First-principles data

Ta [Im-3m, #229], substitutional Al atom (AlTa) | GGA-PBEsol (remark: this method missed its lab check) | hydrostatic strain-induced shift in formation energy at ΔV/V = -1.5% -37 meV | hydrostatic strain-induced shift in formation energy at ΔV/V = +1.5% 32 meV | formation energy shift under -2% in-plane biaxial strain on (110) -81 meV | formation energy shift under +2% in-plane biaxial strain on (110) 15 meV | ΔEf at -1% strain under uniaxial stress along [100] -11 meV | ΔEf at +1% strain under uniaxial stress along [100] 2 meV
beta-Si3N4 [P6_3/m, #176], Cd-on-Si substitution (CdSi), minimum-energy configuration at every charge state | HSE (remark: the supercell may bias an open shell's anisotropy; not checked against measurements) | ΔE_form at ε_vol = -1.5% (hydrostatic), q = -1, EF at VBM 377 meV | ΔE_form at ε_vol = +1.5% (hydrostatic), q = -1, EF at VBM -374 meV | strain-induced shift in formation energy under -2% in-plane biaxial strain on (001), q = -1, EF = E_VBM 743 meV | strain-induced shift in formation energy under +2% in-plane biaxial strain on (001), q = -1, EF = E_VBM -811 meV | change in defect formation energy at -1% strain under uniaxial stress along [100] for charge state -1, most favorable orientation, Fermi level at the VBM 21 meV | change in defect formation energy at +1% strain under uniaxial stress along [100] for charge state -1, most favorable orientation, Fermi level at the VBM -167 meV
ferroelectric orthorhombic HfO2, Mg–N defect pair (MgHf–NO), minimum-energy configuration at every charge state | HSE (remark: not checked against measurements) | ΔE_form at ε_vol = -1.5% (hydrostatic), q = +3, EF at VBM 146 meV | ΔE_form at ε_vol = +1.5% (hydrostatic), q = +3, EF at VBM -169 meV | strain-induced shift in formation energy under -2% in-plane biaxial strain on (001), q = +3, EF = E_VBM 227 meV | strain-induced shift in formation energy under +2% in-plane biaxial strain on (001), q = +3, EF = E_VBM -289 meV | ΔE^f (q = +3, EF = Ev, σ ∥ [100], ε = -1%) 59 meV | ΔE^f (q = +3, EF = Ev, σ ∥ [100], ε = +1%) -68 meV
hexagonal La2O3, N-on-O substitution (NO), minimum-energy configuration at every charge state | HSE (remark: the supercell may bias an open shell's anisotropy; not checked against measurements) | ΔEf (q = 0) at a hydrostatic volume change ΔV/V0 = -1.5% 37 meV | ΔEf (q = 0) at a hydrostatic volume change ΔV/V0 = +1.5% -35 meV | change in defect formation energy at -2% biaxial strain in the (001) plane for charge state 0 60 meV | change in defect formation energy at +2% biaxial strain in the (001) plane for charge state 0 -64 meV | ΔE^f (q = 0, σ ∥ [100], ε = -1%) 8 meV | ΔE^f (q = 0, σ ∥ [100], ε = +1%) -3 meV
Ga1 In1 O4 Zn1 [P2/m, #10], Os-on-Ga substitution (OsGa), cation-ordered structure, lowest-energy configuration for each charge state | HSE (remark: the supercell may bias an open shell's anisotropy; not checked against measurements) | ΔE_form at ε_vol = -1.5% (hydrostatic), q = +2, EF at VBM 165 meV | ΔE_form at ε_vol = +1.5% (hydrostatic), q = +2, EF at VBM -158 meV | strain-induced shift in formation energy under -2% in-plane biaxial strain on (001), q = +2, EF = E_VBM -71 meV | strain-induced shift in formation energy under +2% in-plane biaxial strain on (001), q = +2, EF = E_VBM 41 meV | ΔE^f (q = +2, EF = Ev, σ ∥ [100], ε = -1%) 1 meV | ΔE^f (q = +2, EF = Ev, σ ∥ [100], ε = +1%) -4 meV
diamond cubic Si [Fd-3m], N on Si's site, in its lowest form at each charge | HSE | ΔEf (q = 0) at a hydrostatic volume change ΔV/V0 = -1.5% -179 meV | ΔEf (q = 0) at a hydrostatic volume change ΔV/V0 = +1.5% 168 meV | E_f(ε) − E_f(0) for charge state q = 0, biaxial strain ε = -2% in the (001) plane, most favorable orientation -334 meV | E_f(ε) − E_f(0) for charge state q = 0, biaxial strain ε = +2% in the (001) plane, most favorable orientation 254 meV | formation enthalpy change of the defect in charge state 0 with uniaxial loading along [110] to -1% strain, preferred orientation -130 meV | formation enthalpy change of the defect in charge state 0 with uniaxial loading along [110] to +1% strain, preferred orientation 2 meV
α-quartz SiO2 [P3_221, #154], N-on-O substitution (NO), minimum-energy configuration at every charge state | HSE (remark: the supercell may bias an open shell's anisotropy; not checked against measurements) | ΔEf (q = 0) at a hydrostatic volume change ΔV/V0 = -1.5% 8 meV | ΔEf (q = 0) at a hydrostatic volume change ΔV/V0 = +1.5% -7 meV | change in defect formation energy at -2% biaxial strain in the (001) plane for charge state 0 24 meV | change in defect formation energy at +2% biaxial strain in the (001) plane for charge state 0 -19 meV | formation enthalpy change of the defect in charge state 0 with uniaxial loading along [100] to -1% strain, preferred orientation -4 meV | formation enthalpy change of the defect in charge state 0 with uniaxial loading along [100] to +1% strain, preferred orientation -13 meV
alpha-Al2O3, Be-on-Al substitution (BeAl), minimum-energy configuration at every charge state | HSE (remark: the supercell may bias an open shell's anisotropy; not checked against measurements) | ΔEf (q = 0) at a hydrostatic volume change ΔV/V0 = -1.5% 7 meV | ΔEf (q = 0) at a hydrostatic volume change ΔV/V0 = +1.5% -15 meV | change in defect formation energy at -2% biaxial strain in the (001) plane for charge state 0 -142 meV | change in defect formation energy at +2% biaxial strain in the (001) plane for charge state 0 87 meV | formation enthalpy change of the defect in charge state 0 with uniaxial loading along [100] to -1% strain, preferred orientation -31 meV | formation enthalpy change of the defect in charge state 0 with uniaxial loading along [100] to +1% strain, preferred orientation 8 meV
zinc-blende GaAs [F-43m], vacancy of Ga, in its lowest form at each charge | HSE | ΔE_form at ε_vol = -1.5% (hydrostatic), q = -3, EF at VBM -102 meV | ΔE_form at ε_vol = +1.5% (hydrostatic), q = -3, EF at VBM 83 meV | strain-induced change in formation energy of the defect in charge state -3 with the Fermi level at the valence band maximum, most favourable orientation, (001) biaxial strain of -2% -428 meV | strain-induced change in formation energy of the defect in charge state -3 with the Fermi level at the valence band maximum, most favourable orientation, (001) biaxial strain of +2% -318 meV | change in defect formation energy at -1% strain under uniaxial stress along [110] for charge state -3, most favorable orientation, Fermi level at the VBM -217 meV | change in defect formation energy at +1% strain under uniaxial stress along [110] for charge state -3, most favorable orientation, Fermi level at the VBM -73 meV
α-Co, substitutional Zr atom (ZrCo) | RPBE (remark: this method missed its lab check) | hydrostatic strain-induced shift in formation energy at ΔV/V = -1.5% 183 meV | hydrostatic strain-induced shift in formation energy at ΔV/V = +1.5% -179 meV | formation energy shift under -2% in-plane biaxial strain on (001) 327 meV | formation energy shift under +2% in-plane biaxial strain on (001) -316 meV | ΔEf at -1% strain under uniaxial stress along [100] 45 meV | ΔEf at +1% strain under uniaxial stress along [100] -45 meV
4H-SiC, Zn-on-Si substitution (ZnSi), minimum-energy configuration at every charge state | HSE (remark: not checked against measurements) | ΔE_form at ε_vol = -1.5% (hydrostatic), q = -1, EF at VBM 120 meV | ΔE_form at ε_vol = +1.5% (hydrostatic), q = -1, EF at VBM -120 meV | strain-induced shift in formation energy under -2% in-plane biaxial strain on (001), q = -1, EF = E_VBM 128 meV | strain-induced shift in formation energy under +2% in-plane biaxial strain on (001), q = -1, EF = E_VBM -354 meV | change in defect formation energy at -1% strain under uniaxial stress along [100] for charge state -1, most favorable orientation, Fermi level at the VBM -51 meV | change in defect formation energy at +1% strain under uniaxial stress along [100] for charge state -1, most favorable orientation, Fermi level at the VBM -121 meV
zircon (ZrSiO4), La-on-Zr substitution (LaZr), minimum-energy configuration at every charge state | HSE (remark: the supercell may bias an open shell's anisotropy; not checked against measurements) | ΔE_form at ε_vol = -1.5% (hydrostatic), q = +1, EF at VBM 394 meV | ΔE_form at ε_vol = +1.5% (hydrostatic), q = +1, EF at VBM -388 meV | strain-induced shift in formation energy under -2% in-plane biaxial strain on (001), q = +1, EF = E_VBM 648 meV | strain-induced shift in formation energy under +2% in-plane biaxial strain on (001), q = +1, EF = E_VBM -555 meV | change in defect formation energy at -1% strain under uniaxial stress along [100] for charge state +1, most favorable orientation, Fermi level at the VBM 143 meV | change in defect formation energy at +1% strain under uniaxial stress along [100] for charge state +1, most favorable orientation, Fermi level at the VBM -150 meV